DFT results

With transition-state theory on rev-vdW-DF2//r2SCAN+rVV10 (no better than guessing on published processes), we obtain for the initial uptake of tricarbonyl(trimethylenemethane)ruthenium after the inhibitor aniline (100 Pa; a layer with a one-molecule gap in each cell wherever it stays) on clean W(110) vs. amorphous SiO2 with 4.1 OH/nm² (p_precursor = 10 Pa) (remark: this method missed its lab check on sticking probabilities; first steps on ideal surfaces, not a film's selectivity; one patch of a glass that a learned potential made; the limits are for a further step that takes 1 s or no time; the reference surface relaxed to a lower form; the slab has a lower form; this approach missed its lab check on selectivity; uptake on W(110) may be too high) a minimum log10 ratio of the uptake rate on W(110) to that on SiO2 at 250 °C of 7.9, a minimum log10 ratio of the uptake rate on W(110) to that on SiO2 at 350 °C of 7.5, a log10(uptake rate on W(110) / uptake rate on SiO2) at 250 °C, upper limit of 10.3 and a log10(uptake rate on W(110) / uptake rate on SiO2) at 350 °C, upper limit of 11.6.